{"formula": "tin titanium molybdenum sulfide SnTiMoS6", "sg": "P3m1", "xc": "HSE06", "calculated energy gap [eV]": 0.00}
{"formula": "LiNi4Sb2", "sg": "R-3m", "xc": "HISS", "remark": "doubtful: it relaxed to a cell whose proportions differ from the given one's by over 8%", "calculated energy gap [eV]": 0.00}
{"formula": "Cd5S4Se", "sg": "I4/m", "xc": "HSE06", "calculated energy gap [eV]": 0.99}
{"formula": "intermetallic Mo5Pt3Ni2", "sg": "Cm", "case": "at 10 gigapascals", "xc": "HSE06", "calculated energy gap [eV]": 0.00}
{"formula": "OsCl4", "sg": "Cmmm", "xc": "BEEF-vdW", "calculated energy gap [eV]": 0.71}
{"formula": "InB6Sb7", "sg": "R3", "xc": "HSEsol", "calculated energy gap [eV]": 1.14}
{"formula": "SnSiO4", "sg": "F-43m", "xc": "HSE06", "calculated energy gap [eV]": 5.00}
{"formula": "intermetallic Mg3Pd4Al2", "sg": "P-3m1", "case": "in the Mg3Pd4Hg2 lattice", "xc": "revTPSS", "calculated energy gap [eV]": 0.00}
{"formula": "In3Al2As2Sb3", "sg": "R3m", "xc": "r2SCANh", "calculated energy gap [eV]": 0.30}
{"formula": "PbO2", "sg": "I41/amd", "case": "+3% biaxial strain in the (100) plane", "xc": "HSEsol", "remark": "doubtful", "calculated energy gap [eV]": 0.52, "experiment": "unstrained PbO2 (β, P42/mnm): optical gap = 1.7 eV"}
{"formula": "W2IrRh3Al2", "sg": "Cmcm", "xc": "OFR2", "calculated energy gap [eV]": 0.00}
{"formula": "CsK2AsO4", "sg": "I-42m", "xc": "HSE06", "calculated energy gap [eV]": 5.22}
{"formula": "Ba3GeAlSn2", "sg": "Imm2", "xc": "HISS+SOC", "calculated energy gap [eV]": 0.00}
{"formula": "potassium indium bismuth hydride KInBiH", "sg": "P3m1", "xc": "r2SCAN50", "remark": "doubtful", "calculated energy gap [eV]": 2.57}
{"formula": "intermetallic Fe2Pd12ZnHg", "sg": "I4/mmm", "case": "NSP calculation", "xc": "r²SCAN", "calculated energy gap [eV]": 0.00}
{"formula": "intermetallic VMn4Mo5", "sg": "P4/mmm", "xc": "PBEsol", "calculated energy gap [eV]": 0.00}
{"formula": "intermetallic CoRu2", "sg": "Cmcm", "case": "in the CoNi2 lattice", "xc": "PBEsol+DMFT", "calculated energy gap [eV]": 0.00}
{"formula": "PdSn", "sg": "P6/mmm", "case": "on the lattice of AgSn", "xc": "LDA", "calculated energy gap [eV]": 0.00, "experiment": "unstrained PdSn (B31, Pnma): band gap = 0 eV (a metal, no gap)"}
{"formula": "copper bismuth aluminum selenide Cu2BiAlSe4", "sg": "I-42m", "case": "in the Cu2TlAlSe4 lattice", "xc": "r²SCAN", "calculated energy gap [eV]": 0.43}
{"formula": "Ag3AuIn8", "sg": "P422", "xc": "HSE12", "calculated energy gap [eV]": 0.00}
{"formula": "P2S2Te", "sg": "I4/mmm", "xc": "r²SCAN", "calculated energy gap [eV]": 0.00}
{"formula": "Mg2GeO4", "sg": "I-42d", "case": "+3% biaxial strain in the (001) plane", "xc": "HSE06", "calculated energy gap [eV]": 5.02, "experiment": "Mg2GeO4 (spinel, Fd-3m): optical gap = 5.1 eV (film, spectroscopic ellipsometry)"}
{"formula": "intermetallic Lu3Co2Zn", "sg": "P4/mmm", "xc": "r²SCAN", "calculated energy gap [eV]": 0.00}
{"formula": "AgNCO", "sg": "P21/m", "xc": "LDA", "calculated energy gap [eV]": 3.03}
{"formula": "BiSbP2Te6", "sg": "Cm", "case": "-1.5% (100) biaxial strain", "xc": "HSE06+D3(BJ)", "calculated energy gap [eV]": 0.37}
{"formula": "C16H14IN3S2", "sg": "P1", "case": "at 3 GPa", "xc": "HSE06+D3(BJ)", "calculated energy gap [eV]": 3.31}
{"formula": "Pt2Cu4Al9", "sg": "P-3m1", "xc": "HSE06", "calculated energy gap [eV]": 0.00}
{"formula": "intermetallic Mg3NbAu4", "sg": "P4/mmm", "xc": "MS-PBEl", "calculated energy gap [eV]": 0.00}
{"formula": "LaYH2I4", "sg": "C2/m", "case": "in the LaScH2I4 lattice", "xc": "r2SCAN+D3(BJ)", "calculated energy gap [eV]": 3.13}
{"formula": "intermetallic Sc3RhPd2Ga3", "sg": "P-62m", "xc": "PBEsol+DMFT", "calculated energy gap [eV]": 0.00}
{"formula": "SO2", "sg": "Aea2", "xc": "rMGGAC", "calculated energy gap [eV]": 3.38}
{"formula": "In2Ga5PSb6", "sg": "R3m", "xc": "HSE06", "calculated energy gap [eV]": 0.00}